GaGeSe in R-3m, no. 166; an optimally tuned hybrid with spin-orbit coupling; calculated energy band gap 1.1 eV
TlYSiO4(010) surface in Pnma, no. 62; DFT (r2SCAN); surface energy γ 0.4 J m-2